## Ge5HfN8 (space group I-4, #82), Al substituting for Ge (site 2 of 2), site fraction 1/10
PET-OMat-S (machine-learned potential) results
substitution energy: -1.9 eV

## NaLaOSe (space group R3m, #160), As substituting for Se, site fraction 1/13
r²SCAN results
remark: doubtful: it includes the strain energy of another functional's geometry
substitution energy: 3.1 eV

## half-Heusler ScPtSb (space group F-43m, #216), Hf substituting for Sc, site fraction 1/16
r²SCAN results
substitution energy: 1.6 eV

## Mo3S4SeTe (space group Cm, #8), I substituting for S (site 1 of 4), site fraction 1/20
r²SCAN+D3(BJ) results
substitution energy: 2.4 eV